Computed values

Si (silicon), Se substitutional, charge +1, spin 1/2, about Td symmetry, nucleus: Si with 4 Si at 2.36 Å, 4.5 Å from the atom with the most spin, mean of 6 alike by HSE → net spin on the atom (in its Voronoi cell) 0.000 electrons